First-principles data

compound & space group & system & method & remark & highest Γ-point phonon frequency [cm^-1] \\
\hline
CuHf$_3$Mg$_2$ & P4/mmm & - & DFT (PBEsol) & without LO-TO splitting & 248 \\
AlGaN$_2$ & P2/m & - & DFT (r2SCAN) & without LO-TO splitting & 751 \\
potassium diiodoaurate(I) & P6$_3$/mmc & - & DFT (PBEsol) & without LO-TO splitting & 212 \\
Al$_4$PAs$_3$ & P-4m2 & - & DFT-LDA & without LO-TO splitting & 433 \\
Ni5SiAs & P4/mmm & -1% uniaxial strain along [001] & DFT (PBEsol) & without LO-TO splitting & 330 \\
CuSrSeF & P4/nmm & +1% uniaxial strain along [110] & PET-OMAD-S (machine-learned potential) & without LO-TO splitting & 298 \\
Ba$_2$SF$_2$ & P-3m1 & - & DFT (PBEsol) & without LO-TO splitting & 261 \\
L12 Rh$_3$Nb & - & -1% biaxial strain in the (111) plane & HISS & without LO-TO splitting & 265 \\
FeLiF$_6$ & R-3 & - & DFT (PBEsol) & without LO-TO splitting & 663 \\
As$_3$AlN$_3$Sb & Cm & - & DFT (PBEsol) & without LO-TO splitting & 745 \\
BaMgGa3 & I-4m2 & - & hybrid DFT (HSE06) & without LO-TO splitting & 228 \\
Na3HF2 & Immm & +1.6% uniaxial strain along [001] & DFT (PBEsol) & without LO-TO splitting & 802 \\
AgF$_2$H & P6$_3$/mmc & +3% shear strain between [1-100] and [0001] & DFT (PBEsol) & without LO-TO splitting & 2131 \\
Be$_4$TeSe$_3$ & Amm2 & - & r2SCAN+D3(BJ) & without LO-TO splitting & 573 \\
ZnPt$_2$Ni & P4/mmm & - & DFT (PBEsol) & without LO-TO splitting & 238 \\
AlPtCoMn & F-43m & - & DFT (PBEsol) & without LO-TO splitting & 308 \\